Computed values

Crystal & Space group & Method & Bulk modulus B [GPa] & experimental value \\
\hline
chalcopyrite copper gallium telluride & I-42d, #122 & revPBE & 43 & bulk modulus 44 GPa (chalcopyrite) \\